DFT results

InSb2O4Br [P4/mmm, #123], neutral vacant Br site (Va_{Br}), 32-atom cell
functional: PBEsol+D3(BJ)
remark: doubtful
net magnetic moment of the simulation cell (spin only): 0.018 Bohr magnetons
largest on-site spin moment: 0.001 Bohr magnetons

β-trilithium tantalate [C2/c, #15], Co-for-Li substitution (Co_{Li}) (site 3 of 3), 1 in 12
functional: DFT (PBEsol)
net magnetic moment of the simulation cell (spin only): 2 Bohr magnetons
largest on-site spin moment: 1.910 Bohr magnetons